First-principles data

Calculations on the reaction MoO2(acac)2 → C10H13MoO6* + H* (by C-H scission; MoO2(acac)2 = bis(acetylacetonato)dioxomolybdenum) at a full inhibitor layer of aniline (bound by aniline → C6H6N* + ½ H2; 2.7 per nm²) on clean tungsten (110) surface (1.48 nm² surface unit cell, gas-phase pressure of 10 Pa) with transition-state theory on optB88-vdW//r2SCAN+rVV10 (remark: not checked against measurements; a product has no bond to the surface, and might desorb; assumes that the H is carried off; with estimated vibrations) yield a base-10 logarithm of the per-site net rate in s⁻¹ at 150 °C, assuming no competing reactions of -11.8, a base-10 logarithm of the per-site net rate in s⁻¹ at 250 °C, assuming no competing reactions of -7.0 and a base-10 logarithm of the per-site net rate in s⁻¹ at 350 °C, assuming no competing reactions of -3.8.